First-principles data

formula  system  theory  remark  common logarithm of an upper bound to k in s⁻¹ at 300 °C, N₂ bath gas at 100 Pa
gas-phase reaction Cu(Me-amd) → Cu + Me-amd  Me-amd: N,N'-dimethylacetamidinate  a collision-limit estimate on PBE0-D3(BJ) with Lindemann falloff  not checked against measurements  -5.2
gas-phase reaction TiI4 → TiI3 + I  -  a collision-limit estimate on PBE0-D3(BJ) with Lindemann falloff  not checked against measurements  -5.7
gas-phase reaction HBr → Br + H  -  a collision-limit estimate on ωB97M(2)//PBE0-D3(BJ) with Lindemann falloff  not checked against measurements  -25.6
gas-phase reaction CH2CCH2 → CH2CCH + H  -  a collision-limit estimate on ωB97M-V//PBE0-D3(BJ) with Lindemann falloff  not checked against measurements  -18.3
the gas-phase reaction CH3NH2 → CH3 + NH2  -  a collision-limit estimate on r2SCAN-D4//PBE0-D3(BJ) with Lindemann falloff  not checked against measurements  -13.9
gas-phase reaction Al(EtCp)Cl2 → AlCl2 + EtCp  -  a collision-limit estimate on ωB97M-V//PBE0-D3(BJ) with Lindemann falloff  not checked against measurements  -11.5
gas-phase reaction AlHCl2 → AlHCl + Cl  -  a collision-limit estimate on PBE0-D3(BJ) with Lindemann falloff  not checked against measurements  -30.3
gas-phase reaction Ru(PF3)5 → Ru(PF3)4 + PF3  -  a collision-limit estimate on ωB97M(2)//PBE0-D3(BJ) with Lindemann falloff  not checked against measurements  2.2
gas-phase reaction CHCCHCCF2 → CHCCHCCF + F  -  a collision-limit estimate on CCSD(T)//PBE0-D3(BJ) with Lindemann falloff  not checked against measurements  -23.5
gas-phase reaction Al(iPr-amd)(C2H5)2 → Al(C2H5)2 + iPr-amd  iPr-amd: N,N'-diisopropylacetamidinate  a collision-limit estimate on CCSD(T)//PBE0-D3(BJ) with Lindemann falloff  not checked against measurements  -25.7
gas-phase reaction Al(EtCp)(CH3)2 → Al(EtCp)(CH3) + CH3  -  a collision-limit estimate on CCSD(T)//PBE0-D3(BJ) with Lindemann falloff  not checked against measurements  -11.0
the gas-phase reaction SiI3CH3 → CH3 + SiI3  -  a collision-limit estimate on ωB97M-V//PBE0-D3(BJ) with Lindemann falloff  not checked against measurements  -14.3